Simulation summary

[RPBE on r²SCAN geometries] ZrSi2 (Cmcm), dissolved Re, rich limits set by the pure elements or spontaneous vacancies, ignoring other compounds (remark: the same calculation in r2SCAN missed its lab check; this route is in doubt): equilibrium Ea for Zr-vacancy-assisted diffusion from the ground-state site, Zr-rich = 8.84 eV, Q (V_Zr mechanism, equilibrium, Si-rich, from the most stable site) = 5.52 eV
[RPBE on r²SCAN geometries] ZrC (Fm-3m), dissolved Pd, rich limits set by the pure elements or spontaneous vacancies, ignoring other compounds (remark: the same calculation in r2SCAN missed its lab check; this route is in doubt): equilibrium Ea for Zr-vacancy-assisted diffusion from the ground-state site, Zr-rich = 10.07 eV, Q (V_Zr mechanism, equilibrium, C-rich, from the most stable site) = 7.44 eV